Simulation summary

A neutral Ni-on-Co antisite in MnFe5CoNi (Immm) (32-atom cell) was studied in r²SCAN, where its mean outward shift of the defect site's first shell of neighbours equals 0.017 Å and its largest shift of a host atom equals 0.017 Å.

Within HSE06, yttrium replacing calcium (Y$_{Ca}$) (8-fold site) in Ca$_{4}$IrO$_{6}$ (R$\bar{3}$c, #167) (1-in-16 replacement) is found to have a calculated widest gap near the Fermi level of 2.713 eV, a calculated gap between filled and empty levels of 0.260 eV, a net spin moment of the cell of 3 μB and a largest spin moment on one atom of 0.557 μB.

Within PBEsol, Rh$_{2}$CuAl (110) (Fm$\bar{3}$m, #225) (d$_{slab}$ = 4.2 Å) (remark: doubtful) is found to have a density of states within about 0.2 eV of the Fermi level of 1.237 states/eV per atom.

Within PBEsol, aluminum replacing magnesium (Al$_{Mg}$) in Ca$_{4}$MgAu (F$\bar{4}$3m, #216) (1-in-4 replacement) is found to have a substitution energy of -0.2 eV.

Within optB88-vdW, cadmium replacing gallium (Cd$_{Ga}$) (8-fold site) in Sr$_{2}$Pt$_{4}$PdGa$_{3}$ (P$\bar{4}$m2, #115) (1-in-12 replacement) is found to have a density of states within about 0.4 eV of the Fermi level of 0.428 states/eV per atom.

LaAl$_{2}$C$_{2}$ (10$\bar{1}$1) (P$\bar{3}$m1, #164) (d$_{slab}$ = 11.0 Å) was studied in r²SCAN, where its surface energy equals 1.4 J/m².

Within HSE12s, ordered Zr$_{0.5}$Ti$_{0.5}$Se$_{1.5}$Te$_{0.5}$ (P3m1, #156) (remark: doubtful) is found to have a density of states within about 0.4 eV of the Fermi level of 0.145 states/eV per atom.

A neutral interstitial hydrogen atom (H$_{i}$) in LaPbSbO$_{6}$ (P312, #149) (calculated in a cell of 27 atoms) was studied in r²SCAN+rVV10, where its net spin moment of the cell equals 1 μB and its largest spin moment on one atom equals 0.196 μB.